First-principles data

Within PBE+D3, a B2 MgAu(110) slab (space group #221) (16.1 Å thick layer) (remark: doubtful: it includes the strain energy of another functional's geometry) is found to have a surface energy per unit area of 1.40 J/m^2.

Within PET-OMat-S+D3(BJ) (machine-learned potential), the (11-20) surface of MgZnSe2 (space group P3m1) (8.2 Å film) is found to have a surface energy per unit area of 0.52 J/m^2.

Within MACE-MPA-0 (machine-learned potential), an ordered CuIn0.5Al0.5O2(11-20) slab (space group #164) (7.8 Å thick layer) is found to have a surface energy per unit area of 0.71 J/m^2.

an Al1 Li5 O4(010) slab (space group #59) (12.8 Å thick layer) was studied in DFT (PBEsol), where its surface energy per unit area equals 1.03 J/m^2.

The (11-20) surface of AgAl (space group R-3m) (8.9 Å film) was studied in PW91 (remark: doubtful: it includes the strain energy of another functional's geometry), where its surface energy per unit area equals 0.81 J/m^2.

Within r2SCAN meta-GGA, a Ge2 Si2 Ti1 W1(110) slab (space group #22) (4.1 Å thick layer) (remark: doubtful: it includes the strain energy of another functional's geometry) is found to have a surface energy per unit area of 1.21 J/m^2.

Within DFT (PBE), a hexagonal close-packed Y(0001) slab (8.4 Å thick layer) (remark: doubtful: it includes the strain energy of another functional's geometry) is found to have a surface energy per unit area of 0.99 J/m^2.

Within MACE-MPA-0 (machine-learned potential), a Mn1 Nb2 Si6(001) slab (space group #21) (19.6 Å thick layer) is found to have a surface energy per unit area of 1.97 J/m^2.

an Al4 Ta1 Ti1(010) slab (space group #38) (5.8 Å thick layer) was studied in r2SCAN meta-GGA (remark: doubtful: it includes the strain energy of another functional's geometry), where its surface energy per unit area equals 1.95 J/m^2.

Within optB88-vdW, the (0001) surface of Re3Ni (space group P63/mmc) (8.7 Å film) (remark: doubtful: it includes the strain energy of another functional's geometry) is found to have a surface energy per unit area of 3.16 J/m^2.

The (10-10) surface of TiMoN2 (space group P-3m1) (4.9 Å film) was studied in DFT (PBEsol), where its surface energy per unit area equals 2.12 J/m^2.

a P1 Ta1(110) slab (space group #109) (4.7 Å thick layer) was studied in WC (remark: doubtful: it includes the strain energy of another functional's geometry), where its surface energy per unit area equals 2.34 J/m^2.

Within r²SCAN+D3(BJ), the (11-20) surface of InGaPAs (space group R3m) (12.4 Å film) is found to have a surface energy per unit area of 0.84 J/m^2.

a tetragonal GeS2(110) slab (space group #122) (13.8 Å thick layer) was studied in r2SCAN meta-GGA (remark: doubtful: it includes the strain energy of another functional's geometry), where its surface energy per unit area equals 0.59 J/m^2.

The (100) surface of RuNi (space group C2/m) (8.3 Å film) was studied in DFT-LDA, where its surface energy per unit area equals 2.84 J/m^2.

Within PET-MAD-S 1.6 (machine-learned potential), an alpha-cristobalite SiO2(100) slab (5.1 Å thick layer) is found to have a surface energy per unit area of 0.80 J/m^2. In the lab, SiO2 (phase not stated) shows a mean surface energy of 0.307 J/m² (silica).